Q: What does DFT-r2SCAN give for Ca2AuIn (space group P4/mmm, No. 123) (remark: without LO-TO splitting)?
A: The ω_max(Γ) is 191 cm⁻¹.

Q: What does DFT-r2SCAN give for ordered Sn0.5Ge0.25Si0.25 (space group Fmm2, No. 42) (-1.5% isotropic strain within the (100) plane)?
A: The unit-cell parameter a is 4.287 Å, the b lattice parameter is 10.86 Å, the cell parameter along the c axis is 9.908 Å, the ρ is 4.868 g/cm3, the mean nearest-neighbour distance is 2.535 Å and the shortest Si nearest-neighbour distance is 2.469 Å.

Q: What does r2SCAN+rVV10 give for TiTaCd2 (space group P4/mmm, No. 123)?
A: The formation energy is 0.10 eV per atom.

Q: What does DFT-r2SCAN give for NiPt2Au9 (space group C2/m, No. 12) (+3% isotropic strain within the (001) plane)?
A: The longest Ni–X distance (X = first-shell neighbor) is 2.951 Å and the relative change in the (001) interplanar spacing is -3.752 %.

Q: What does r2SCAN+SOC give for Ca3Zn (space group Pm-3m)?
A: The average volume per atom is 32.5 A^3/atom.

Task: estimate the DFT-r2SCAN result for LaGe2Al2 (space group I4/mmm, No. 139).
Answer: density of states N(E) averaged over approximately E_F ± 0.2 eV 0.368 states/eV per atom, polarization-averaged intraband plasma energy 4.935 eV, in-plane Drude plasma frequency 4.098 eV, bare c-axis plasma frequency ω_p,c 6.284 eV, orientationally averaged ρλ figure of merit 15.03 10⁻¹⁶ Ω m² and ρ_0λ within the basal plane 20.52 10⁻¹⁶ Ω m²

Q: What does r2SCAN+SOC give for Lu2AuZn (space group Pm, No. 6) (lattice parameters set to Y2AuZn values)?
A: The theoretical electronic band gap is 0.00 eV.

Q: What does DFT-r2SCAN give for MgSn8 (space group I4/mmm, No. 139)?
A: The lowest optical phonon frequency at Γ (imaginary shown as negative) is -34.61 cm⁻¹.